SSeSn (R3m)
functional: r2SCAN+D3(BJ)
remark: doubtful: it relaxed to a cell whose proportions differ from the given one's by over 8%
volume: 23.8 Å³ per atom

MnCo3Al2 (P-3m1), +3% uniaxial strain along [0001]
functional: LDA
magnetic moment: 0.69 μB per atom

OTi (F-43m)
functional: r2SCAN
magnetic moment: 0.16 μB per atom

CdO6V2 (Amm2)
functional: OFR2
remark: doubtful
hole mass (harmonic mean over directions): 1.951 m_e